Task: estimate the PBEsol on HSE06 geometries result for the C-Mg pair (C_Si–Mg_Si) in α-quartz SiO2 (charge -1, spin 1/2, about C1 symmetry, nucleus: C with 3 O at 1.21 to 1.32 Å, part of the defect, 2.55 Å from the atom with the most spin).
Answer: isotropic ¹³C hyperfine coupling a -0.23 MHz, axial ¹³C hyperfine coupling b (A∥ = a + 2b) 0.77 MHz and net spin on the atom (in its Voronoi cell) -0.001 electrons

Q: What does HSE06 on r²SCAN geometries give for an O atom (bonded to 2 In and 1 Ga at 1.85 to 2.22 Å) in amorphous indium gallium zinc oxide with an atomic ratio of In:Ga:Zn = 1:3:2 (defect-free quenched configuration #1) (remark: such values missed their lab check; a learned potential made the glass)?
A: The quadrupole coupling C_Q of ¹⁷O is 5.48 MHz.

Task: estimate the HSE06 on r²SCAN geometries result for a Ga atom (bonded to 4 O; to 5 O without the defect; 2.09 Å from the defect) at an O vacancy holding two H (charge +2; as one H on metal and a hydroxyl; the missing O was bonded to 1 In and 2 Ga; nearest metals Ga at 1.9 Å, Ga at 2.1 Å, In at 2.3 Å, Zn at 2.9 Å and Zn at 3.1 Å) in InGaZnO4 (amorphous) (remark: such values missed their lab check; a learned potential made the glass; includes a lasting rearrangement of the glass).
Answer: quadrupole coupling C_Q of ⁷¹Ga 20.5 MHz

Task: estimate the ωB97M-V//ωB97X-D3(BJ) result for the gas-phase dissociation GeHF⁻ → GeH + F⁻ (remark: not checked against measurements).
Answer: dissociation energy at 0 K 2.83 eV

Q: What does r2SCAN give for a Fe interstitial (Fe_i) in bixbyite In2O3 (defect charge +3, spin magnetic moment 5 μB)?
A: The distance from Fe to O (the 3 nearest O) is 1.97 Å, the stretching force constant between Fe and O (the 3 nearest O) is 4.9 eV/Å², the distance from Fe to O (the 4th to 6th nearest O) is 2.24 Å, the stretching force constant between Fe and O (the 4th to 6th nearest O) is -1.2 eV/Å², the distance from Fe to In (the nearest In) is 2.66 Å and the stretching force constant between Fe and In (the nearest In) is 6.7 eV/Å².

Task: estimate the binary-encounter-Bethe (BEB) theory on Hartree-Fock orbitals with an ωB97M-V threshold result for gaseous NiF2 (name: nickel difluoride) (remark: not checked against measurements; Hartree-Fock's electronic state may differ from DFT's).
Answer: electron-impact ionization rate coefficient (Maxwellian electrons, kT = 2 eV) 1.2e-17 m³/s, electron-impact ionization rate coefficient (Maxwellian electrons, kT = 3 eV) 2e-16 m³/s, electron-impact ionization rate coefficient (Maxwellian electrons, kT = 5 eV) 2.3e-15 m³/s and electron-impact ionization rate coefficient (Maxwellian electrons, kT = 10 eV) 1.8e-14 m³/s

Task: estimate the ωB97M-V//ωB97X-D3(BJ) result for the gas-phase dissociation W(CO)3(N2)⁺ → W(CO)3⁺ + N2 (remark: not checked against measurements; far from the other functionals).
Answer: dissociation energy at 0 K 1.11 eV

Task: estimate the ωB97M-V/SMD//B3LYP-D4 with 12 explicit outer waters plus a DLPNO-CCSD(T) correction found without them result for the reaction [Al(HSO4)(H2O)5]²⁺ ⇌ [Al(SO4)(H2O)5]⁺ + H⁺ in aqueous solution (ligand, in any protonation state: sulfate) (remark: the same calculation in ωB97M-V/SMD missed its lab check; the method's mean absolute error on like measurements is 1.9 log units; a species often fell apart among outer waters).
Answer: pKa at 25 °C -2.8

Q: What does LC-ωPBE-D3(BJ)/SMD//B3LYP-D4 with no outer waters give for the aqueous half-reaction [MoOF3(HF)(H2O)] + H⁺ + e⁻ ⇌ [MoF4(H2O)2] (remark: the same calculation in ωB97M-V/SMD missed its lab check; the method's mean absolute error on like measurements is 0.44 V; a structure keeps a stray imaginary mode)?
A: The standard reduction potential vs SHE is 0.49 V.

Q: What does ωB97M-V//ωB97X-D3(BJ) give for gaseous MoCl3(PMe3)2⁺ (triplet, cation of: trichlorobis(trimethylphosphine)molybdenum) (remark: the singlet is spin-contaminated, so the true gap is probably about twice this)?
A: The electronic energy of the singlet relative to the triplet is 0.36 eV.

Q: What does r²SCAN+rVV10//rev-vdW-DF2 give for CH3C(CH2)CH3(ads) → CH3C(CH)CH3(ads) + H(ads) on the Ru(10-15) surface (remark: not checked against measurements)?
A: The reaction energy (each species adsorbed separately) is -0.13 eV.

Q: What does PBE0-D3(BJ) give for the gas-phase reaction SnMe3(NHtBu) → SnMe3 + NHtBu?
A: The Sn-N distance to the leaving ligand in the reactant is 2.043 Å, the total Wiberg-Mayer bond order to the leaving ligand is 0.82, the relaxed force constant of the bond that breaks is 252 N/m, the Bader charge on the leaving ligand in the reactant is -0.56 e and the electronic dissociation energy to unrelaxed fragments is 302 kJ/mol.

Q: What does B2GP-PLYP-D3(BJ)//ωB97X-D3(BJ) give for Cl⁻ formation from gaseous TaCl4(OSiH3) by electron-induced ion-pair dissociation, leaving TaCl3(OSiH3)⁺ (remark: not checked against measurements)?
A: The thermochemical threshold energy at 0 K is 6.83 eV.

Q: What does r²SCAN+rVV10 give for tetrakis(dimethylamido)zirconium adsorbed on bare Co(0001) (0.84 nm² cell) (remark: crowded by its periodic images)?
A: The change in the cell's dipole moment on adsorption (positive if its positive end points outward) is 0.77 e Å, the change in work function on adsorption is -1.65 eV, the zero-point correction to the adsorption energy is 0.07 eV and the harmonic entropy of adsorption (250 °C, 1 bar) is -289 J/(mol K).

Q: What does ωB97M-V//r²SCAN+rVV10 give for W(NtBu)2(NMe2)2 adsorbed on β-Si3N4(0001) with 6.0 OH and 6.0 NH per nm² (molecular adsorption, coverage 0.67 nm⁻²) (remark: not checked against measurements; the surface is metastable, as it has a lower form)?
A: The adsorption energy (negative if bound) is -1.04 eV.

Task: estimate the HSE06 on r²SCAN geometries result for an O vacancy holding one H (charge 0; as H on metal; the missing O was bonded to 2 In and 1 Ga; nearest metals Ga at 1.6 Å, In at 1.8 Å, In at 3.2 Å, Ga at 3.2 Å and Zn at 3.5 Å) in amorphous indium gallium zinc oxide with an atomic ratio of In:Ga:Zn = 2:1:2 (remark: not checked against measurements; a learned potential made the glass; this form is never the stable one in HSE06).
Answer: standard deviation of the whole ESR pattern from In, Ga and H hyperfine splittings 578.6 mT, standard deviation of the whole ESR pattern from In, Ga and H hyperfine splittings (without the nucleus that adds most) 8.0 mT and participation ratio of the spin (as a share of a cell of about 160 atoms) 0.030

Task: estimate the PBEsol result for Al vacancy in Ni5Al3 [Cmmm] (with the a axis shorter than b) (remark: the same calculation in r2SCAN missed its lab check on diffusion in compounds; a lower path may exist).
Answer: migration barrier (along a) 2.42 eV and activation energy of diffusion, formation plus migration (along a, stoichiometric crystal at 300 °C) 3.94 eV

Q: What does ωB97X-D3(BJ) give for WCl5 + CH3CH(CH3)OH → W(CH3CH(CH3)O)Cl4 + HCl (protonolysis, gas phase)?
A: The reaction entropy at 298 K and 1 bar is -20.0 J/(mol K) and the zero-point contribution to the reaction enthalpy is -10.2 kJ/mol.

Q: What does HSE06 on r²SCAN+rVV10 geometries give for polar orthorhombic (Pca21) ZrO2 with Ce on 6.25% of the cation sites ((001) film at +1% biaxial strain, one quasi-random Zr30Ce2O64 cell, uniform polarization reversal with oxygen crossing the cation planes, through Pbcm)?
A: The computed band gap (at the transition state) is 3.85 eV.

Task: estimate the HSE06 result for interstitial N in 3C-SiC [F-43m] (in the lowest form on its migration path) (remark: not checked against measurements).
Answer: lowest principal value of the elastic dipole (positive if it expands the crystal) (charge +1, Fermi level at the valence band top) 8.6 eV, middle principal value of the elastic dipole (positive if it expands the crystal) (charge +1, Fermi level at the valence band top) 12.2 eV and highest principal value of the elastic dipole (positive if it expands the crystal) (charge +1, Fermi level at the valence band top) 24.6 eV

Q: What does HSE06 on r²SCAN+rVV10 geometries give for a free-standing (01-11) film of 2 cation layers cut from hexagonal (P-3m1) La2O3 (hkl relative to a 3.9 Å × 3.9 Å × 6.1 Å cell, unpassivated) (remark: not checked against measurements)?
A: The surface energy (mean of both faces) is 0.65 J/m², the energy relative to the bulk hexagonal (P-3m1) phase is 551.2 meV per cation and the magnitude of the difference between its faces' vacuum levels is 0.00 eV.

Task: estimate the ωB97M-V/SMD//B3LYP-D4 with no outer waters result for the displacement of one H2O from [Fe(H2O)6]²⁺(aq) by NO3⁻(aq) to form [Fe(NO3)(H2O)5]⁺(aq) (ligand, in any protonation state: nitrate) (remark: this method missed its lab check; the method's mean absolute error on like measurements is 8.1 log units).
Answer: log10 of the binding constant at 25 °C 1.6 and standard Gibbs energy of reaction at 25 °C -9.1 kJ/mol

Task: estimate the r²SCAN+rVV10 result for an MFM capacitor at 0 V (ferroelectric: tetragonal P4mm BaTiO3 (001), both electrodes: Au (001)) (16 cation planes thick, ending in TiO2 below and BaO above, fcc Au strained to fit the film, abrupt single-domain model, polarized toward the top interface, reached by spontaneous reversal from the opposite polarity, at the interface that the polarization points away from) (remark: not checked against measurements).
Answer: distance from the film's outermost cations to the electrode's first plane 2.52 Å, buckling of the electrode's first plane 0.00 Å, Bader charge of the nearer half of the electrode 0.73 e/nm², mean Bader charge of the film's outermost O -1.20 e and greatest height of the film's O beyond its outermost cations 0.14 Å

Q: What does rev-vdW-DF2 give for adsorbed CH3CH2CH2CH on the silicon-terminated (210) surface of TiSi (indexed with b < c < a) (remark: this method missed its lab check)?
A: The formation energy (against CH4(g) and H2(g)) is 2.10 eV.